DFT results

r2SCAN run on Ni2CoMn3 (space group P4/mmm) finished: net magnetization = 2.3 μB/atom